Calculated properties

CuGaS4Zn2 [I-4, #82] | r2SCAN | ΔEf -0.84 eV per atom
La2NiO4 [Cmce, #64] | r2SCAN+U | ΔEf -3.04 eV per atom